Computed values

Calculations on gaseous YCl2(NMe2) (name: dichloro(dimethylamido)yttrium) with ωB97M-V//ωB97X-D3(BJ) yield a Y 5s share of the extra electron's orbital in the relaxed anion of 45 %, a Y 4d share of the extra electron's orbital in the relaxed anion of 28 %, a share of the extra electron's orbital in the relaxed anion that lies outside the free atoms' occupied shells of 24 % and a root-mean-square radius of the extra electron's orbital in the relaxed anion of 2.3 Å.